Calculated properties

Crystal  System  Functional  Remark  Result
Mo thermal ALD on Mo(111) with MoO2Br2 as the precursor and CH3OH as the co-reactant  doses: 10 Pa for 2 s then 100 Pa for 10 s, with 5 s purges  a mean-field microkinetic model on r2SCAN+rVV10//rev-vdW-DF2 (worse than guessing on published processes)  this model missed its lab check; a real surface may go on oxidising; self-limited growth, with solid MoO2 favoured  net growth per cycle (GPC) of Mo at 300 °C 0.39 atoms/nm²
MoSi2 deposited by thermal ALD (MoF6 pulse, then SiH3Cl pulse) on Mo/Si-terminated tetragonal MoSi2(110)  doses: 10 Pa for 2 s then 100 Pa for 10 s, with 5 s purges  a mean-field microkinetic model on r2SCAN+rVV10//rev-vdW-DF2 (worse than guessing on published processes)  this model missed its lab check; some by-products' volatility is assumed; saturation is unsure, as dense layers rebuild the surface; no growth of MoSi2; that may be false, as this functional puts deposition too far uphill; the amount may depend on the film's assumed reach  net growth per cycle (GPC) of Mo at 100 °C 0.00 atoms/nm²; net growth per cycle (GPC) of Si at 100 °C 0.00 atoms/nm²; net growth per cycle (GPC) of Mo at 200 °C 0.00 atoms/nm²; net growth per cycle (GPC) of Si at 200 °C 0.00 atoms/nm²